Calculated properties

Task: estimate the PET-OMat-S (machine-learned potential) result for the (110) ZrTiFe2 surface (P4/mmm) (4.3 Å film).
Answer: surface energy 1.82 J/m^2

Task: estimate the HISS result for Ti substituting for Sc in Sc3C2 (R-3c) (1 in 18) (remark: doubtful: the cells may differ in a second way, such as a distortion that only some of them made, so their differences needn't come from the stated change).
Answer: average DOS within approximately ±0.4 eV of the Fermi level 0.356 states/eV per atom

Task: estimate the rev-vdW-DF2 result for MoVPt2Se8 (P2).
Answer: ΔE_f -0.43 eV per atom

Q: What does r²SCAN+rVV10 give for Mo_Al (6-fold site) in δ-Al3Ni2 (1 in 18) (remark: doubtful)?
A: The substitution energy is 2.93 eV.